extra O atom at an interstitial site near the amorphous HfO2/amorphous InGa3Zn2O8 interface, 0.0 Å from interface 2 on the amorphous HfO2 side, 2 O neighbours at q = +2, 2 Hf, 1 In and 1 Zn neighbours at q = -2 by HISS (remark: one site in one model; the defect moves or rebonds away from this site; its depth differs with its charge; the same calculation in HSE06 missed its lab check) => spacing of the (q/q−1) and (q+1/q) charge transition levels, U_eff = ε(q/q−1) − ε(q+1/q), at q = +1 0.75 eV
Ga-Zn-O in the amorphous phase (Ga:Zn at. ratio 1:2), Zn atom (bonded to 4 O; to 5 O without the defect; 2.31 Å from the defect) at an O vacancy holding one H (charge -1; as H on metal; the missing O was bonded to 1 Ga and 3 Zn; nearest metals Zn at 1.8 Å, Zn at 1.9 Å, Ga at 2.3 Å, Zn at 2.4 Å and Zn at 3.3 Å) by r2SCAN meta-GGA (remark: not checked against measurements; a learned potential made the glass; metals trap two of the electrons, and in HSE06 such forms are almost never as stable as charge +1; includes a lasting rearrangement of the glass; without the cell's charged background, about 0.2 eV higher per unit of positive charge; with the core hole its sign may differ) => initial-state contribution to the Zn 1s binding energy shift from the average over Zn atoms in the defect-free film -0.07 eV, initial-state contribution to the Zn 1s binding energy shift, referenced to the same atom with no defect present 0.45 eV
alpha-Al2O3, Ga_Al–Ga_Al center, charge -1, spin 1/2, about C1 symmetry, nucleus: O with 2 Al at 1.80 to 1.89 Å and 1 Ga at 1.86 Å, 2.29 Å from the atom with the most spin by PBEsol on HSE06 geometries (remark: this charge is never the stable one) => ¹⁷O isotropic hyperfine coupling constant -73.9 MHz, uniaxial hyperfine constant b of the oxygen-17 nucleus (A∥ = a + 2b) -5.69 MHz, e²qQ/h for ¹⁷O -3.07 MHz, net spin within the atom's Voronoi cell 0.046 electrons
SnF4(001) slab, ligand transfer F* + Hhfac → hfac* + HF, which hands hfac to a top Sn atom (originally bonded to 6 F), 1.65 nm² surface cell by RPBE//r2SCAN+rVV10 (remark: not checked against measurements) => initial-state adsorption energy E_ads (negative values indicate binding) 0.27 eV, ΔEr from isolated reactants to desorbed products 1.02 eV, energy change from the separated reactants to the products as adsorbed, desorption not included 1.18 eV, product desorption energy -0.16 eV
Al2Sc in Fd-3m, unsupported Ø 0.46 nm nanowire with [110] axial orientation, made, 5 atoms/cell, cell formula Al3Sc2 by r2SCAN meta-GGA => broken-bond fraction of the ideal bulk-truncated structure (bulk bonds ≤ 3.76 Å) 62 %, share of atoms with fewer nearest neighbours than in the bulk (ideal cut) 100 %
Mo3Si in Pm-3n, Zn_Si by r2SCAN meta-GGA (remark: not checked against measurements) => heat of solution of zinc (references: bulk Zn and bulk Si) 1.11 eV
reaction CoCp(CO)2* → Co(CO)2* + (Cp)* on Co/Si-terminated CoSi(100) precovered with 6.4 Cl per nm², surface cell area 1.56 nm² by rev-vdW-DF2 (remark: the surface itself rearranges; the layer rearranges into a higher form than its reference, and a lower one may exist; DFT didn't follow the whole path) => length of the breaking Co-C bond in the transition state 2.56 Å, absolute value of the transition-state imaginary frequency, frozen slab 74 cm⁻¹, q_ads(TS), net Bader charge -0.52 e, ZPVE correction to the forward barrier height -0.08 eV
In-Ga-O in the amorphous phase (In:Ga at. ratio 1:2), O atom (neighbours Ga at 1.89 Å (which has 5 O), Ga at 2.07 Å (5 O), In at 2.09 Å (5 O), In at 2.22 Å (6 O); 3.97 Å from the defect) at an O vacancy (charge +2; the missing O was bonded to 2 In and 1 Ga; nearest metals Ga at 2.1 Å, In at 2.4 Å, In at 2.7 Å, Ga at 3.0 Å and Ga at 3.4 Å), 1 eV smearing, energy calibration from the experimental ZnO peak position by r2SCAN with a full core hole (remark: not checked against measurements; a learned potential made the glass) => maximum cross-section σ_max of the 1st of 3 O K-edge absorption peaks 1.16 Mb, O K-edge absorption cross section at the 2nd of 3 peaks 0.78 Mb, O K-edge absorption cross section at the 3rd of 3 peaks 0.42 Mb
amorphous Ga-Zn oxide (Ga:Zn = 2:1), O atom (bonded to 1 Ga and 2 Zn; 3.26 Å from the defect) at an O vacancy holding one H (charge +1; as H on metal; the missing O was bonded to 3 Ga; nearest metals Ga at 1.6 Å, Ga at 2.7 Å, Ga at 3.2 Å, Ga at 3.4 Å and Zn at 3.4 Å) by LAK on r2SCAN geometries (remark: such values missed their lab check; a learned potential made the glass) => C_Q(¹⁷O) 3.99 MHz
Cu in Fm-3m, adsorbed B* on the (111) facet, (1×1) (332) vicinal, B-type step, close-packed with triangular microfacet, w = 11.7 Å, B in fcc site at terrace centre (3 Cu neighbours), B density 1 per 7.6 Å of step by DFT (PBEsol) (remark: converged only to about 0.04 eV) => work-function shift Δφ with respect to the clean surface 0.13 eV
gaseous InMeF(dmp), name: (3-dimethylaminopropyl)fluoro(methyl)indium by binary-encounter-Bethe (BEB) theory on G0W0 levels//ωB97X-D3(BJ) (remark: not checked against measurements) => total EI cross section (10 eV) 0.190 Å², total EI cross section (12 eV) 0.837 Å², total EI cross section (15 eV) 3.08 Å², total EI cross section (20 eV) 8.35 Å², total EI cross section (30 eV) 16.4 Å², total EI cross section (50 eV) 23.5 Å²
the reaction Co(CO)2* → Co(CO)* + CO* on Al/Co-terminated CoAl(110) precovered with 5.5 AlCl per nm², 0.91 nm² cell by RPBE//rev-vdW-DF2 (remark: no saddle, as the path falls straight to the products) => maximum energy along the proposed path relative to the separately adsorbed products 0.47 eV
GaInO4Zn in R3m, substitutional vanadium impurity at the indium site, ordered supercell, q = +1, 1 unpaired e⁻, free carriers excluded as phonon scatterers, averaged over all directions by PBEsol (partly with r2SCAN force constants) + T-matrix and Boltzmann transport (remark: the same calculation in r2SCAN missed its lab check on dopants that give free carriers; the defect's scattering is probably a little low; leaves out scattering by the defect's spin or reorientation; the change in the bonds probably reaches beyond the atoms calculated; the real, disordered material conducts heat much less well; sensitive to a small gap between the defect's levels) => lattice contribution to the thermal conductivity at 300 K with 1 × 10¹⁷ defects per cm³ 22.7 W m⁻¹ K⁻¹, phonon thermal conductivity at 300 K and a defect density of 1 × 10¹⁸ cm⁻³ 22.7 W m⁻¹ K⁻¹, lattice thermal conductivity (LTC) with 1 × 10^19 defects/cm^3 at T = 300 K 22.1 W m⁻¹ K⁻¹, lattice contribution to the thermal conductivity at 300 K with 1 × 10²⁰ defects per cm³ 18.9 W m⁻¹ K⁻¹, lattice thermal conductivity (LTC) with 1 × 10^21 defects/cm^3 at T = 300 K 11.6 W m⁻¹ K⁻¹
gaseous Mo(CO)5(thf), name: pentacarbonyl(tetrahydrofuran)molybdenum by ωB97M-V//ωB97X-D3(BJ) => Mo 4d weight in the hole orbital created by vertical ionization 63 %, O 2p weight in the hole orbital created by vertical ionization 21 %, C 2p weight in the hole orbital created by vertical ionization 12 %, root-mean-square radius of the orbital emptied on vertical ionisation 1.9 Å
zinc blende AlN with Ga on 12.5% of the cation sites and Y on 12.5% of the cation sites, stress-free, one quasi-random Al36Ga6Y6N48 cell by r2SCAN+rVV10 (remark: not checked against measurements) => ΔE vs. wurtzite (B4) 46.6 meV per formula unit
Cr adatom on free-standing single-layer 1H-MoS2 under 2% biaxial tensile strain, with one S vacancy in the top face and one in the bottom face as close as possible by HSE06+rVV10 on r2SCAN+rVV10 geometries (remark: not checked against measurements; the top is a crossing of two electronic states; assumes that the spin changes freely) => activation energy for penetration of the sheet from the site where it lands 2.74 eV
α-quartz SiO2(10-10) with 7.6 vicinal silanols per nm², reaction O-H* + WF6 → O-WF5* + HF (first ligand exchange), 1.31 nm² cell by transition-state theory on HSE06-D3(BJ)//r2SCAN+rVV10 (remark: r2SCAN+rVV10 missed its lab check on barriers) => common logarithm of the rate constant in s⁻¹ for the adsorbed reactant to cross the barrier at 300 °C 6.1, common logarithm of the rate constant in s⁻¹ for the adsorbed reactant to cross the barrier at 400 °C 6.8
[Ni(C5H7O2)2(H2O)2]⁰(aq), octahedral, triplet, ligand bound by 4 carbonyl O; ligand, in any protonation state: acetylacetonate by B3LYP-D4/C-PCM with 12 explicit outer waters => average of the Ni–O(C=O) bond lengths 2.047 Å, average Ni–OH₂ bond length 2.129 Å, hydrogen-bond number NHB (donor: solute, acceptor: outer waters) 4, no. of H-bonds accepted from outer H₂O 7
HfO2 in Pca2_1, La_Hf, charge 0, spin 1/2, about C1 symmetry, nucleus: O with 1 O at 2.08 Å, 2 Hf at 2.09 to 2.10 Å and 1 La at 2.32 Å, with the most spin by HSE06 hybrid DFT (remark: a lower, rearranged state exists; the electron may be partly the host's own) => principal component of A(¹⁷O) with the smallest absolute value 28.7 MHz, intermediate-magnitude principal value of the ¹⁷O hyperfine tensor 29.7 MHz, oxygen-17 hyperfine interaction tensor eigenvalue farthest from zero -232 MHz, A_iso^core(¹⁷O) 74.7 MHz
NiCl2(10-14) with a single extra NiCl2 formula unit, reaction Ni(PEt3)* + PEt3(g) → Ni(PEt3)2* at the added Ni atom (originally bonded to 4 Cl), 1.44 nm² surface cell by r2SCAN+rVV10 (remark: not checked against measurements; another spin state is close in energy) => reaction energy of the ligand's uptake -1.41 eV
In-Zn-O in the amorphous phase (In:Zn at. ratio 1:2), O atom (bonded to 2 In and 2 Zn at 1.97 to 2.23 Å), sample 6, generated by quenching, no defect introduced by LAK on r2SCAN geometries (remark: such values missed their lab check; a learned potential made the glass) => C_Q(¹⁷O) 1.91 MHz
BAs (F-43m) with Be on 6.25% of the B sites (2.3×10²¹ cm⁻³), periodic array of neutral dopants, at the undoped r2SCAN lattice, no spin-orbit coupling by r2SCAN meta-GGA (remark: not checked against measurements) => zone-folding-corrected Fermi velocity ratio vF(doped)/vF(undoped band) 0.98, band-unfolding weight on the Fermi surface 85 %, Be contribution to the band at the Fermi level 5.2 %, band weight on replaced host atom (undoped, at FS) 2.8 %
Ga-Zn-O in the amorphous phase (Ga:Zn at. ratio 5:1), Ga atom (bonded to 4 O; 3.59 Å from the defect) at an O vacancy with one H 2.2 Å away (charge -1; as H on metal; the missing O was bonded to 2 Ga and 1 Zn; the metals nearest to the vacant site are Ga at 1.4 Å, Ga at 1.6 Å, Zn at 2.4 Å, Ga at 2.7 Å and Zn at 3.1 Å) by r2SCAN meta-GGA (remark: such values missed their lab check; a learned potential made the glass; metals trap two of the electrons) => ⁷¹Ga NMR quadrupolar coupling parameter C_Q -7.0 MHz, quadrupolar asymmetry 0.31
Si–O bond cleavage in Si(OH)3-OH via acid hydrolysis with H3O⁺ in water, with 4 extra explicit water molecules and 1 M etchant, via an associative route by r2SCAN-D4/SMD//B3LYP-D4 (remark: this method missed its lab check; in ωB97M-V/SMD it lies below a neighboring minimum, so is no barrier from that side; probably too high, as the hydronium must stay beside the bond) => G_rel of the Si–O bond-forming, H-transfer transition state TS1 (25 °C, zero at separated reactants) 56.4 kJ/mol